1. ferroelectric lithium niobate (space group R3c, #161), substitutional B on the O site: DD-RSH-CAM distance from the B atom to its nearest neighbour, O (charge +5) 1.46 Å, displacement of the B atom from the lattice site (charge +5) 2.25 Å, distance from the B atom to its nearest neighbour, O (charge +3) 1.35 Å, displacement of the B atom from the lattice site (charge +3) 1.72 Å, distance from the B atom to its nearest neighbour, O (charge +2) 1.34 Å, displacement of the B atom from the lattice site (charge +2) 1.70 Å